Computed values

compound  space group  method  remark  ΔH_mix relative to TaAl3 (I4/mmm) and WAl3 (I4/mmm) [meV per atom]
Ta3WAl12  Immm  vdW-DF3-opt1  doubtful: it includes the strain energy of another functional's geometry  -3.504